Relaxed structures from a DFT study of these cases:
- the Ga-O pair (Ga on Si's site and O off-centre on a vacant Ni site) in NiSi (Pnma); MnP type structure, 96-site supercell
- Ga on Si's site in NiSi (Pnma); MnP type structure, 96-site supercell
- O off-centre on a vacant Ni site in NiSi (Pnma); MnP type structure, 96-site supercell

They can include metastable forms, forms that only their symmetry keeps from distorting, and reference structures, such as a clean host or a free molecule. Many lattices were held, and may come from another functional. Learned potentials proposed many of the starting structures, and made any amorphous part.

A supercell with Ga in place of Ni (1 Ga, 47 Ni and 48 Si atoms), relaxed in r2SCAN:
96
Lattice="0 0 -11.1399 0 -10.0301 -5.5699 -10.2255 0 -5.5699" pbc="T T T"
Ni -10.181 -9.197 -21.228
Si -9.319 -9.194 -19.027
Si -9.327 -5.857 -19.039
Ni -7.712 -7.517 -18.44
Ni -5.154 -7.514 -17.762
Si -6.761 -9.183 -17.166
Si -6.749 -5.855 -17.167
Si -8.587 -7.527 -16.25
Si -3.475 -7.532 -16.25
Si -8.582 -4.187 -16.245
Si -8.582 -0.828 -16.245
Ni -10.183 -9.195 -15.659
Ni -5.074 -9.19 -15.657
Ni -10.181 -5.848 -15.658
Ni -5.066 -5.849 -15.657
Ni -10.185 -2.508 -15.664
Ni -7.632 -9.186 -14.975
Ni -2.513 -9.191 -14.976
Ni -7.643 -5.869 -14.975
Ni -2.503 -5.887 -14.968
Ni -7.595 -2.508 -15.002
Si -6.026 -7.523 -14.387
Si -0.905 -7.529 -14.39
Si -6.062 -4.29 -14.294
Si -6.062 -0.725 -14.294
Si -9.327 -9.189 -13.469
Si -4.202 -9.192 -13.469
Si -9.319 -5.851 -13.457
Si -4.19 -5.864 -13.453
Si -9.309 -2.508 -13.479
Si -4.136 -2.508 -13.304
Ni -7.712 -7.528 -12.87
Ni -2.593 -7.52 -12.874
Ni -2.59 -4.201 -12.877
Ni -2.59 -0.814 -12.877
Ni -7.736 -4.176 -12.848
Ni -7.736 -0.839 -12.848
Ni -5.154 -7.532 -12.192
Ni -0.039 -7.518 -12.193
Ni -5.161 -4.196 -12.162
Ni -0.043 -4.176 -12.196
Ni -5.161 -0.819 -12.162
Si -6.749 -9.19 -11.597
Si -1.613 -9.173 -11.625
Si -6.761 -5.862 -11.596
Si -1.636 -5.854 -11.599
Si -6.77 -2.508 -11.584
Si -1.645 -2.508 -11.615
Si -8.587 -7.518 -10.68
Si -3.475 -7.513 -10.68
Si -8.593 -4.178 -10.656
Si -3.464 -4.186 -10.67
Si -8.593 -0.837 -10.656
Si -3.464 -0.829 -10.67
Ni -5.066 -9.196 -10.087
Ni -10.183 -5.851 -10.089
Ni -5.074 -5.855 -10.087
Ni -10.196 -2.508 -10.088
Ni -5.073 -2.508 -10.09
Ni -7.643 -9.176 -9.405
Ni -2.503 -9.158 -9.398
Ni -7.632 -5.859 -9.405
Ni -2.513 -5.855 -9.406
Ni -7.632 -2.508 -9.394
Ni -2.508 -2.508 -9.417
Si -6.026 -7.522 -8.817
Si -0.905 -7.516 -8.82
Si -6.026 -4.185 -8.827
Si -0.907 -4.178 -8.827
Si -6.026 -0.83 -8.827
Si -0.907 -0.837 -8.827
Si -4.19 -9.181 -7.883
Si -4.202 -5.853 -7.899
Si -9.32 -2.508 -7.895
Si -4.188 -2.508 -7.917
Ni -2.593 -7.525 -7.304
Ni -7.722 -4.227 -7.325
Ni -2.591 -4.185 -7.323
Ni -7.722 -0.788 -7.325
Ni -2.591 -0.83 -7.323
Ni -0.039 -7.527 -6.624
Ni -5.143 -4.163 -6.622
Ni -0.038 -4.17 -6.624
Ni -5.143 -0.852 -6.622
Ni -0.038 -0.845 -6.624
Si -6.885 -2.508 -6.158
Si -1.613 -5.872 -6.055
Si -1.636 -9.191 -6.029
Si -1.647 -2.508 -6.043
Si -3.374 -4.295 -5.163
Si -3.374 -0.72 -5.163
Ga -5.058 -2.508 -4.568
Ni -2.582 -2.508 -3.87
Si -0.923 -4.176 -3.258
Si -0.923 -0.839 -3.258
Ni -0.043 -0.839 -1.056

A supercell with Ga in place of Si (1 Ga, 48 Ni and 47 Si atoms), relaxed in r2SCAN:
96
Lattice="0 0 -11.1399 0 -10.0301 -5.5699 -10.2255 0 -5.5699" pbc="T T T"
Ni -10.18 -9.194 -21.222
Si -9.308 -9.195 -19.029
Si -9.316 -5.852 -19.03
Ni -7.714 -7.518 -18.441
Ni -5.152 -7.534 -17.759
Si -6.775 -9.177 -17.158
Si -6.752 -5.852 -17.174
Si -8.586 -7.519 -16.241
Si -3.467 -7.522 -16.244
Si -8.583 -4.176 -16.246
Si -8.583 -0.839 -16.246
Ni -10.185 -9.194 -15.659
Ni -10.18 -5.851 -15.652
Ni -5.072 -5.857 -15.663
Ni -10.193 -2.508 -15.664
Ni -5.077 -9.175 -15.643
Ni -7.633 -9.194 -14.972
Ni -2.516 -9.193 -14.971
Ni -7.628 -5.845 -14.977
Ni -2.514 -5.846 -14.982
Ni -7.624 -2.508 -14.98
Si -6.032 -7.515 -14.381
Si -0.914 -7.522 -14.388
Si -6.024 -4.183 -14.385
Si -6.024 -0.832 -14.385
Si -9.316 -9.193 -13.46
Si -4.201 -9.185 -13.458
Si -9.308 -5.85 -13.459
Si -4.195 -5.845 -13.468
Si -9.309 -2.508 -13.467
Ga -4.177 -2.508 -13.4
Ni -7.714 -7.528 -12.871
Ni -2.594 -7.522 -12.871
Ni -7.713 -4.181 -12.871
Ni -2.562 -4.236 -12.858
Ni -7.713 -0.834 -12.871
Ni -2.562 -0.779 -12.858
Ni -5.152 -7.511 -12.189
Ni -0.039 -7.527 -12.19
Ni -5.193 -4.263 -12.153
Ni -0.033 -4.179 -12.193
Ni -5.193 -0.752 -12.153
Si -6.752 -9.193 -11.604
Si -1.643 -9.198 -11.605
Si -6.775 -5.868 -11.589
Si -1.63 -5.867 -11.588
Si -6.735 -2.508 -11.619
Si -1.652 -2.508 -11.628
Si -8.586 -7.526 -10.671
Si -3.467 -7.523 -10.674
Si -8.583 -4.177 -10.676
Si -3.478 -4.191 -10.687
Si -8.583 -0.838 -10.676
Si -3.478 -0.825 -10.687
Ni -5.072 -9.189 -10.093
Ni -10.185 -5.851 -10.089
Ni -5.077 -5.87 -10.073
Ni -10.175 -2.508 -10.09
Ni -5.073 -2.508 -10.093
Ni -7.628 -9.2 -9.407
Ni -2.514 -9.199 -9.412
Ni -7.633 -5.852 -9.402
Ni -2.516 -5.852 -9.401
Ni -7.626 -2.508 -9.411
Ni -2.524 -2.508 -9.421
Si -6.032 -7.53 -8.811
Si -0.914 -7.523 -8.818
Si -6.027 -4.183 -8.825
Si -0.918 -4.176 -8.823
Si -6.027 -0.832 -8.825
Si -0.918 -0.839 -8.823
Si -4.195 -9.2 -7.899
Si -4.201 -5.86 -7.888
Si -9.304 -2.508 -7.89
Si -4.198 -2.508 -7.893
Ni -2.594 -7.523 -7.301
Ni -7.709 -4.184 -7.306
Ni -2.598 -4.181 -7.306
Ni -7.709 -0.831 -7.306
Ni -2.598 -0.834 -7.306
Ni -0.039 -7.518 -6.62
Ni -5.153 -4.184 -6.63
Ni -0.039 -4.178 -6.626
Ni -5.153 -0.831 -6.63
Ni -0.039 -0.837 -6.626
Si -1.63 -9.178 -6.018
Si -1.643 -5.847 -6.035
Si -6.759 -2.508 -6.046
Si -1.634 -2.508 -6.046
Si -3.48 -4.167 -5.101
Si -3.48 -0.848 -5.101
Ni -5.092 -2.508 -4.55
Ni -2.475 -2.508 -3.877
Si -0.91 -4.178 -3.252
Si -0.91 -0.837 -3.252
Ni -0.033 -0.836 -1.053

A supercell with interstitial Ga (1 Ga, 48 Ni and 48 Si atoms), relaxed in r2SCAN:
97
Lattice="0 0 -11.1399 0 -10.0301 -5.5699 -10.2255 0 -5.5699" pbc="T T T"
Ni -10.18 -9.194 -21.232
Si -9.286 -5.805 -19.073
Si -9.298 -9.194 -19.026
Ni -7.72 -7.498 -18.448
Ni -5.169 -7.498 -17.767
Ni -10.217 -7.401 -17.782
Si -6.812 -9.194 -17.229
Si -6.765 -5.832 -17.172
Si -3.469 -7.507 -16.274
Si -8.569 -7.505 -16.244
Si -8.583 -4.188 -16.244
Si -8.58 -0.838 -16.244
Ni -5.121 -9.194 -15.793
Ni -5.075 -5.842 -15.666
Ni -10.171 -2.512 -15.684
Ni -10.168 -9.194 -15.617
Ni -10.172 -5.845 -15.638
Ni -7.653 -9.194 -14.997
Ni -2.495 -9.194 -15.036
Ni -7.639 -5.852 -14.966
Ni -2.51 -5.853 -14.989
Ni -7.624 -2.525 -14.988
Si -6.058 -7.51 -14.43
Si -0.892 -7.51 -14.427
Si -6.037 -0.888 -14.377
Si -6.045 -4.231 -14.343
Si -4.323 -9.194 -13.77
Si -4.191 -5.853 -13.473
Si -9.286 -2.554 -13.503
Si -9.305 -9.194 -13.434
Si -9.323 -5.855 -13.447
Si -4.205 -2.548 -13.426
Ni -7.708 -7.532 -12.873
Ni -2.55 -7.473 -12.918
Ni -7.722 -4.2 -12.865
Ni -2.589 -4.21 -12.86
Ni -7.72 -0.861 -12.878
Ni -2.602 -0.859 -12.888
Ni -5.133 -7.523 -12.207
Ni -5.166 -4.198 -12.175
Ni -0.039 -4.198 -12.185
Ni -10.217 -0.957 -12.212
Ni -5.169 -0.861 -12.197
Si -1.205 -9.194 -11.848
Si -6.79 -9.194 -11.583
Ga -3.497 -9.194 -11.622
Si -6.767 -5.864 -11.611
Si -1.654 -5.853 -11.556
Si -6.765 -2.526 -11.602
Si -1.634 -2.519 -11.62
Si -8.58 -7.521 -10.674
Si -8.583 -4.17 -10.674
Si -3.462 -4.152 -10.689
Si -8.569 -0.854 -10.674
Si -3.469 -0.852 -10.704
Si -3.599 -7.274 -10.383
Ni -10.171 -5.846 -10.114
Ni -5.139 -5.734 -10.059
Ni -10.172 -2.514 -10.068
Ni -5.075 -2.516 -10.096
Ni -5.14 -9.194 -9.994
Ni -7.629 -9.194 -9.4
Ni -2.546 -9.194 -9.377
Ni -7.624 -5.834 -9.418
Ni -7.639 -2.506 -9.396
Ni -2.51 -2.505 -9.419
Ni -2.471 -5.738 -9.331
Si -6.058 -0.848 -8.86
Si -0.892 -0.848 -8.857
Si -6.037 -7.471 -8.807
Si -0.918 -7.526 -8.817
Si -6.045 -4.127 -8.773
Si -0.883 -4.143 -8.803
Si -4.205 -5.81 -7.856
Si -9.323 -2.504 -7.877
Si -4.191 -2.505 -7.903
Si -4.201 -9.194 -7.834
Ni -2.602 -7.5 -7.319
Ni -7.722 -4.158 -7.295
Ni -2.589 -4.148 -7.29
Ni -2.55 -0.885 -7.348
Ni -7.708 -0.827 -7.303
Ni -0.045 -7.521 -6.618
Ni -5.166 -4.161 -6.605
Ni -0.039 -4.16 -6.615
Ni -5.133 -0.836 -6.637
Si -1.638 -9.194 -6.073
Si -1.634 -5.84 -6.05
Si -6.767 -2.494 -6.041
Si -1.654 -2.505 -5.986
Si -3.462 -4.206 -5.119
Si -3.599 -1.085 -4.813
Ni -5.139 -2.624 -4.489
Ni -2.471 -2.62 -3.761
Si -0.883 -4.216 -3.233
Si -0.918 -0.833 -3.247
Ni -0.045 -0.837 -1.048

A supercell with interstitial Ga (1 Ga, 48 Ni and 48 Si atoms), relaxed in r2SCAN:
97
Lattice="0 0 -11.1399 0 -10.0301 -5.5699 -10.2255 0 -5.5699" pbc="T T T"
Ni -10.171 -9.195 -21.232
Si -9.298 -9.223 -19.059
Si -9.298 -5.781 -19.029
Ni -7.701 -7.5 -18.463
Ni -10.199 -7.539 -17.822
Ni -5.149 -7.507 -17.773
Ni -10.162 -3.979 -17.818
Si -6.757 -9.177 -17.191
Si -6.747 -5.828 -17.187
Si -8.517 -7.504 -16.277
Si -8.574 -0.831 -16.26
Si -3.472 -7.505 -16.213
Si -8.584 -4.178 -16.244
Ni -5.068 -9.178 -15.677
Ni -10.219 -9.129 -15.651
Ni -5.059 -5.829 -15.669
Ni -10.173 -2.5 -15.683
Ni -10.199 -5.894 -15.623
Ni -7.629 -9.175 -14.988
Ni -2.518 -9.206 -14.976
Ni -7.627 -5.835 -14.986
Ni -7.618 -2.506 -14.997
Ni -2.509 -5.817 -14.948
Si -6.034 -7.502 -14.431
Si -0.927 -7.519 -14.424
Si -6.017 -4.166 -14.411
Si -6.052 -0.842 -14.38
Si -4.219 -9.192 -13.486
Si -4.188 -5.834 -13.457
Si -9.3 -2.532 -13.516
Si -4.254 -2.427 -13.506
Si -9.275 -9.186 -13.426
Si -9.275 -5.822 -13.423
Ni -2.691 -3.967 -12.988
Ni -2.594 -7.61 -12.858
Ni -7.687 -7.502 -12.867
Ni -7.703 -4.155 -12.895
Ni -7.713 -0.829 -12.882
Ni -2.599 -0.813 -12.887
Ni -5.191 -7.507 -12.252
Ni -5.172 -4.147 -12.222
Ni -10.211 -0.91 -12.233
Ni -5.164 -0.801 -12.191
Ni -10.222 -7.504 -12.067
Ga -1.517 -5.595 -12.027
Si -1.571 -9.452 -11.792
Si -6.771 -9.192 -11.619
Si -6.771 -5.81 -11.615
Si -6.749 -2.489 -11.626
Si -1.649 -2.468 -11.602
Si -1.556 -7.467 -10.675
Si -3.457 -4.157 -10.732
Si -8.579 -4.147 -10.689
Si -8.575 -0.801 -10.688
Si -3.48 -0.827 -10.683
Si -8.534 -7.499 -10.63
Si -3.823 -7.495 -10.548
Ni -5.109 -9.254 -10.091
Ni -10.18 -5.813 -10.074
Ni -5.105 -5.736 -10.089
Ni -10.17 -2.471 -10.129
Ni -5.072 -2.506 -10.109
Ni -7.616 -9.192 -9.418
Ni -2.521 -9.175 -9.422
Ni -7.622 -5.808 -9.411
Ni -2.54 -5.832 -9.388
Ni -7.607 -2.47 -9.439
Ni -2.522 -2.51 -9.431
Si -0.908 -0.849 -8.861
Si -6.028 -7.497 -8.838
Si -0.925 -4.173 -8.84
Si -6.042 -4.126 -8.803
Si -6.015 -0.819 -8.848
Si -0.805 -7.506 -8.514
Si -9.278 -2.42 -7.973
Si -4.205 -9.18 -7.894
Si -4.213 -5.826 -7.879
Si -4.222 -2.526 -7.919
Ni -2.641 -0.92 -7.39
Ni -2.598 -4.172 -7.307
Ni -7.698 -4.146 -7.307
Ni -7.696 -0.816 -7.328
Ni -2.621 -7.508 -7.247
Ni -5.173 -0.831 -6.653
Ni -5.16 -4.161 -6.615
Ni -0.04 -4.154 -6.631
Si -1.645 -9.198 -6.013
Si -1.643 -5.819 -6.006
Si -6.76 -2.485 -6.049
Si -1.651 -2.514 -6.043
Si -3.482 -0.817 -5.155
Si -3.475 -4.153 -5.1
Ni -5.082 -2.478 -4.541
Ni -2.529 -2.446 -3.879
Si -0.919 -4.104 -3.281
Si -0.916 -0.815 -3.26
Ni -0.036 -0.829 -1.061

A supercell with interstitial Ga (1 Ga, 48 Ni and 48 Si atoms), relaxed in r2SCAN:
97
Lattice="0 0 -11.1399 0 -10.0301 -5.5699 -10.2255 0 -5.5699" pbc="T T T"
Ni -10.212 -9.166 -21.233
Si -9.357 -9.175 -19.023
Si -9.334 -5.851 -19.031
Ni -7.749 -7.515 -18.425
Ni -5.223 -7.41 -17.689
Si -6.771 -9.205 -17.183
Si -6.807 -5.814 -17.161
Si -8.638 -4.231 -16.293
Si -8.594 -7.526 -16.236
Si -3.493 -7.488 -16.215
Si -8.619 -0.836 -16.221
Ni -10.209 -9.195 -15.656
Ni -5.092 -9.179 -15.679
Ni -10.201 -5.873 -15.653
Ni -10.212 -2.536 -15.664
Ni -5.104 -5.822 -15.645
Ni -7.642 -9.189 -14.973
Ni -2.526 -9.173 -14.987
Ni -7.655 -5.838 -14.973
Ni -2.529 -5.837 -14.96
Ni -7.736 -2.656 -15.003
Ga -6.426 -0.836 -14.563
Si -6.054 -7.515 -14.403
Si -0.93 -7.501 -14.387
Si -6.056 -4.174 -14.36
Si -9.326 -9.192 -13.453
Si -4.223 -9.182 -13.493
Si -9.334 -5.851 -13.461
Si -4.229 -5.879 -13.473
Si -9.357 -2.527 -13.453
Si -4.161 -2.772 -13.26
Ni -7.737 -7.526 -12.892
Ni -2.618 -7.515 -12.883
Ni -7.749 -4.186 -12.855
Ni -2.572 -4.266 -12.847
Ni -7.811 -0.836 -12.779
Ni -2.561 -0.836 -12.821
Ni -5.178 -7.531 -12.2
Ni -0.057 -7.512 -12.181
Ni -0.074 -4.192 -12.205
Ni -5.114 -0.836 -12.221
Ni -5.223 -4.291 -12.119
Si -1.627 -9.18 -11.651
Si -6.785 -9.184 -11.596
Si -6.807 -5.887 -11.592
Si -1.655 -5.887 -11.568
Si -6.771 -2.496 -11.613
Si -1.659 -2.547 -11.598
Si -8.638 -7.471 -10.723
Si -3.486 -7.514 -10.692
Si -8.594 -4.176 -10.666
Si -3.493 -4.214 -10.645
Si -8.622 -0.836 -10.632
Si -3.491 -0.836 -10.636
Ni -5.06 -9.156 -10.104
Ni -5.104 -5.88 -10.075
Ni -10.201 -5.829 -10.083
Ni -10.209 -2.506 -10.086
Ni -5.092 -2.522 -10.109
Ni -2.556 -9.221 -9.423
Ni -7.736 -9.046 -9.433
Ni -7.655 -5.864 -9.403
Ni -2.529 -5.865 -9.39
Ni -7.642 -2.512 -9.403
Ni -2.526 -2.528 -9.417
Si -6.056 -0.836 -8.854
Si -0.885 -0.836 -8.879
Si -6.056 -7.528 -8.79
Si -0.932 -7.536 -8.824
Si -6.054 -4.186 -8.833
Si -0.93 -4.201 -8.817
Si -4.229 -5.823 -7.903
Si -9.326 -2.509 -7.883
Si -4.223 -2.52 -7.923
Si -4.161 -8.929 -7.69
Ni -2.571 -0.836 -7.44
Ni -2.572 -7.436 -7.277
Ni -7.737 -4.175 -7.322
Ni -2.618 -4.186 -7.313
Ni -7.724 -0.836 -7.291
Ni -5.2 -0.836 -6.676
Ni -0.074 -7.509 -6.635
Ni -5.178 -4.171 -6.63
Ni -0.057 -4.19 -6.611
Ni -0.054 -0.836 -6.636
Si -1.627 -2.522 -6.081
Si -1.659 -9.154 -6.029
Si -1.655 -5.815 -5.998
Si -6.785 -2.518 -6.026
Si -3.372 -0.836 -5.426
Si -3.486 -4.188 -5.122
Ni -5.06 -2.545 -4.534
Ni -2.556 -2.481 -3.853
Si -0.932 -4.166 -3.254
Si -4.112 -0.836 -3.282
Si -0.873 -0.836 -3.227
Ni -0.055 -0.836 -1.042

A supercell with interstitial Ga (1 Ga, 48 Ni and 48 Si atoms), relaxed in r2SCAN:
97
Lattice="0 0 -11.1399 0 -10.0301 -5.5699 -10.2255 0 -5.5699" pbc="T T T"
Ni -10.207 -9.19 -21.207
Si -9.359 -9.195 -18.989
Si -9.318 -5.828 -19.034
Ni -7.728 -7.506 -18.445
Ni -5.192 -7.514 -17.681
Si -6.759 -9.269 -17.271
Si -6.763 -5.75 -17.259
Si -8.643 -7.491 -16.253
Si -8.591 -4.14 -16.282
Si -3.458 -7.532 -16.222
Si -8.603 -0.836 -16.209
Ni -5.048 -9.348 -15.723
Ni -10.205 -9.194 -15.655
Ni -5.033 -5.69 -15.7
Ni -10.184 -2.512 -15.665
Ni -10.172 -5.836 -15.637
Si -6.273 -7.461 -15.465
Ni -7.732 -9.257 -15.081
Ni -2.49 -9.206 -15.013
Ni -7.657 -5.751 -15.003
Ni -2.529 -5.844 -14.978
Ni -7.629 -2.518 -14.976
Si -0.909 -7.498 -14.391
Si -6.022 -4.156 -14.354
Si -6.02 -0.864 -14.367
Ga -6.043 -8.861 -13.573
Si -9.359 -9.187 -13.467
Si -4.253 -5.88 -13.484
Si -9.319 -2.534 -13.464
Si -4.186 -2.535 -13.455
Si -9.306 -5.86 -13.449
Si -3.786 -9.172 -13.226
Ni -7.713 -4.205 -12.87
Ni -2.604 -4.212 -12.871
Ni -7.738 -0.89 -12.894
Ni -2.594 -0.851 -12.874
Ni -7.751 -7.508 -12.797
Ni -2.547 -7.393 -12.833
Ni -0.053 -7.498 -12.195
Ni -5.146 -4.201 -12.182
Ni -0.044 -4.158 -12.195
Ni -5.145 -0.893 -12.194
Ni -5.073 -7.469 -12.029
Si -1.637 -9.188 -11.604
Si -6.732 -5.86 -11.585
Si -6.761 -2.543 -11.618
Si -1.642 -2.521 -11.615
Si -1.618 -5.796 -11.544
Si -6.831 -9.177 -11.348
Si -8.584 -4.207 -10.691
Si -3.453 -4.202 -10.674
Si -8.615 -0.899 -10.715
Si -3.428 -0.878 -10.696
Si -8.617 -7.51 -10.618
Si -3.414 -7.505 -10.585
Ni -10.193 -5.841 -10.091
Ni -5.041 -2.574 -10.136
Ni -10.184 -2.53 -10.073
Ni -5.047 -9.198 -10.01
Ni -5.066 -5.84 -10.037
Ni -2.509 -9.212 -9.384
Ni -7.627 -5.836 -9.392
Ni -2.503 -5.826 -9.355
Ni -7.668 -2.551 -9.421
Ni -2.495 -2.529 -9.411
Ni -7.666 -9.199 -9.301
Si -6.063 -1.056 -8.897
Si -6.028 -7.512 -8.786
Si -0.924 -7.515 -8.807
Si -6.021 -4.175 -8.806
Si -0.899 -4.174 -8.803
Si -0.9 -0.855 -8.828
Si -9.318 -2.476 -7.883
Si -4.19 -2.494 -7.905
Si -4.197 -9.204 -7.836
Si -4.202 -5.838 -7.847
Ni -2.615 -7.517 -7.29
Ni -2.59 -4.165 -7.298
Ni -7.733 -4.119 -7.331
Ni -2.548 -0.931 -7.283
Ni -7.681 -0.764 -7.286
Ni -0.051 -7.52 -6.61
Ni -0.041 -4.198 -6.616
Ni -5.148 -4.13 -6.631
Ni -0.062 -0.858 -6.627
Ni -5.141 -0.786 -6.626
Si -1.633 -9.195 -6.06
Si -1.655 -5.849 -6.031
Si -6.747 -2.468 -6.035
Si -1.62 -2.544 -5.996
Si -3.433 -4.134 -5.122
Si -3.469 -0.842 -5.086
Ni -5.071 -2.509 -4.518
Ni -2.506 -2.501 -3.817
Si -0.926 -4.188 -3.241
Si -0.907 -0.846 -3.243
Ni -0.036 -0.828 -1.042

A supercell with Ga in place of Si and O in place of Ni (1 Ga, 47 Ni, 1 O and 47 Si atoms), relaxed in r2SCAN:
96
Lattice="0 0 -11.1399 0 -10.0301 -5.5699 -10.2255 0 -5.5699" pbc="T T T"
Ni -10.18 -9.151 -21.229
Si -9.301 -9.179 -19.049
Si -9.329 -5.863 -19.036
Ni -7.709 -7.519 -18.438
Ni -5.148 -7.521 -17.755
Si -6.756 -9.185 -17.159
Si -6.752 -5.841 -17.177
Si -8.575 -7.528 -16.248
Si -3.466 -7.477 -16.216
Si -8.6 -4.197 -16.248
Si -8.6 -0.818 -16.248
Ni -10.18 -9.195 -15.663
Ni -10.18 -5.894 -15.659
Ni -5.089 -5.852 -15.653
Ni -10.199 -2.508 -15.664
Ni -5.065 -9.163 -15.641
Ni -7.624 -9.187 -14.964
Ni -2.519 -9.169 -14.97
Ni -7.623 -5.847 -14.976
Ni -2.53 -5.72 -14.994
Ni -7.676 -2.508 -14.995
Si -6.026 -7.512 -14.376
Si -0.946 -7.489 -14.392
Si -6.033 -4.175 -14.363
Si -6.033 -0.84 -14.363
Si -9.329 -9.183 -13.466
Si -4.208 -9.19 -13.459
Si -9.301 -5.867 -13.479
Si -4.195 -5.833 -13.455
Si -9.309 -2.508 -13.461
Ga -4.046 -2.508 -13.542
Ni -7.709 -7.527 -12.868
Ni -2.606 -7.53 -12.862
Ni -7.716 -4.179 -12.867
Ni -7.716 -0.836 -12.867
Ni -2.556 -4.268 -12.825
Ni -2.556 -0.747 -12.825
Ni -5.148 -7.524 -12.185
Ni -0.043 -7.548 -12.191
Ni -5.17 -4.231 -12.158
Ni -0.048 -4.197 -12.182
Ni -5.17 -0.784 -12.158
Si -1.657 -2.508 -11.661
Si -6.752 -9.204 -11.607
Si -1.672 -9.221 -11.585
Si -6.756 -5.86 -11.589
Si -1.64 -5.904 -11.569
Si -6.714 -2.508 -11.626
Si -8.575 -7.517 -10.678
Si -8.55 -4.185 -10.674
Si -3.469 -4.197 -10.674
Si -8.55 -0.83 -10.674
Si -3.469 -0.818 -10.674
Si -3.466 -7.568 -10.646
Ni -5.089 -9.193 -10.083
Ni -5.065 -5.882 -10.072
Ni -10.18 -5.85 -10.093
Ni -10.077 -2.508 -10.071
Ni -5.061 -2.508 -10.088
Ni -2.53 -9.326 -9.424
Ni -7.623 -9.198 -9.406
Ni -7.624 -5.859 -9.394
Ni -2.519 -5.876 -9.4
Ni -7.594 -2.508 -9.41
Ni -2.507 -2.508 -9.435
Si -0.907 -4.206 -8.854
Si -0.907 -0.809 -8.854
Si -0.946 -7.556 -8.822
Si -6.026 -7.533 -8.806
Si -6.019 -4.187 -8.824
Si -6.019 -0.828 -8.824
Si -4.195 -9.212 -7.885
Si -4.208 -5.855 -7.889
Si -9.312 -2.508 -7.887
Si -4.174 -2.508 -7.899
Ni -2.587 -4.219 -7.354
Ni -2.587 -0.796 -7.354
Ni -2.606 -7.516 -7.292
Ni -7.721 -4.194 -7.318
Ni -7.721 -0.821 -7.318
Ni -0.043 -7.497 -6.621
Ni -5.139 -4.163 -6.626
Ni -0.031 -4.225 -6.621
Ni -5.139 -0.852 -6.626
Ni -0.031 -0.79 -6.621
Si -1.452 -2.508 -6.285
Si -6.819 -2.508 -6.08
Si -1.64 -9.141 -5.999
Si -1.672 -5.824 -6.015
Si -3.531 -4.039 -5.053
Si -3.531 -0.976 -5.053
O -2.595 -2.508 -4.976
Ni -5.256 -2.508 -4.528
Si -0.89 -4.157 -3.229
Si -0.89 -0.858 -3.229
Ni -0.048 -0.818 -1.042

A supercell with Ga in place of Si and O in place of Ni (1 Ga, 47 Ni, 1 O and 47 Si atoms), relaxed in r2SCAN:
96
Lattice="0 0 -11.1399 0 -10.0301 -5.5699 -10.2255 0 -5.5699" pbc="T T T"
Ni -10.164 -9.192 -21.213
Si -9.333 -9.189 -19.026
Si -9.316 -5.86 -19.029
Ni -7.71 -7.532 -18.44
Ni -5.14 -7.609 -17.759
Si -6.732 -5.876 -17.176
Si -6.775 -9.211 -17.14
Si -8.583 -4.189 -16.258
Si -8.568 -7.517 -16.242
Si -3.474 -7.528 -16.224
Si -8.58 -0.838 -16.241
Ni -10.176 -9.191 -15.665
Ni -5.064 -5.837 -15.652
Ni -10.183 -2.506 -15.658
Ni -5.071 -9.166 -15.633
Ni -10.18 -5.854 -15.646
Ni -7.615 -9.183 -14.96
Ni -2.523 -9.2 -14.957
Ni -7.624 -5.829 -14.976
Ni -2.515 -5.832 -14.973
Ni -7.624 -2.541 -14.97
Si -6.182 -0.818 -14.637
Si -6.018 -7.489 -14.377
Si -0.917 -7.521 -14.38
Si -6.001 -4.16 -14.355
Si -9.3 -9.176 -13.461
Si -9.317 -5.842 -13.463
Si -9.34 -2.515 -13.464
Si -4.205 -9.178 -13.448
Si -4.2 -5.809 -13.447
Ga -4.132 -2.426 -13.321
O -5.142 -0.67 -13.297
Ni -7.712 -7.489 -12.884
Ni -2.6 -7.506 -12.87
Ni -7.725 -4.184 -12.871
Ni -7.82 -0.841 -12.854
Ni -2.55 -4.229 -12.846
Ni -2.427 -0.76 -12.819
Ni -5.15 -7.488 -12.2
Ni -0.039 -7.523 -12.177
Ni -0.033 -4.178 -12.189
Ni -5.19 -4.17 -12.147
Si -6.764 -9.164 -11.642
Si -1.651 -9.191 -11.6
Si -1.628 -5.863 -11.583
Si -6.75 -5.842 -11.592
Si -6.771 -2.494 -11.593
Si -1.637 -2.498 -11.605
Si -8.589 -7.504 -10.691
Si -3.458 -7.518 -10.684
Si -8.571 -4.183 -10.673
Si -3.473 -4.182 -10.671
Si -8.575 -0.835 -10.678
Si -3.546 -0.819 -10.745
Ni -5.079 -9.128 -10.166
Ni -5.067 -5.873 -10.068
Ni -10.186 -5.845 -10.081
Ni -10.17 -2.506 -10.093
Ni -5.068 -2.532 -10.078
Ni -7.634 -9.155 -9.413
Ni -2.536 -9.21 -9.405
Ni -7.626 -5.874 -9.399
Ni -2.514 -5.866 -9.395
Ni -7.613 -2.516 -9.399
Ni -2.531 -2.495 -9.412
Si -6.02 -0.836 -8.856
Si -5.998 -7.551 -8.791
Si -0.913 -7.536 -8.816
Si -6.018 -4.208 -8.811
Si -0.924 -4.174 -8.818
Si -0.935 -0.838 -8.829
Si -4.166 -9.282 -7.85
Si -4.198 -5.888 -7.867
Si -9.291 -2.521 -7.889
Si -4.202 -2.517 -7.885
Ni -2.582 -7.531 -7.287
Ni -7.707 -4.214 -7.312
Ni -2.603 -4.193 -7.301
Ni -7.702 -0.833 -7.306
Ni -2.606 -0.834 -7.296
Ni -0.041 -7.514 -6.616
Ni -5.15 -4.204 -6.628
Ni -0.046 -4.182 -6.612
Ni -10.216 -0.833 -6.628
Ni -5.163 -0.832 -6.649
Ni -0.077 -0.835 -6.624
Si -6.764 -2.532 -6.069
Si -1.613 -9.168 -5.981
Si -1.646 -5.851 -6.025
Si -1.645 -2.509 -6.039
Si -3.469 -4.163 -5.103
Si -3.51 -0.843 -5.096
Ni -5.099 -2.544 -4.581
Ni -2.494 -2.488 -3.869
Si -0.874 -0.832 -3.267
Si -0.909 -4.164 -3.25
